First-principles data

Formula & Space group & Theory & Computed minimum vertical band gap [eV] \\
\hline
Li4Cl3Br & R-3m & HSE06 & 6.297 \\